{"formula": "CaLaRhCu", "sg": "Amm2", "xc": "DFT-r2SCAN", "mean Bader charge on calcium atoms [e]": 1.31, "mean Bader charge on lanthanum atoms [e]": 1.26, "mean Bader charge on rhodium atoms [e]": -1.55, "mean Bader charge on copper atoms [e]": -1.01}